First-principles data

bare Cu(110), surface Cu atom (bonded to 11 Cu, and to Si of the adsorbate; 1.1 Å below the adsorbate-free surface's top heavy atom) beside the adsorbed product of the step SiH4 → SiH3* + H*, coverage 0.93 per nm²
functional: r2SCAN on r2SCAN+rVV10 geometries
remark: the product may have lower forms
Bader effective charge of copper in the ground state: 0.00 e
final-state partial charge on Cu from Bader analysis, including the charge of the core hole: 0.53 e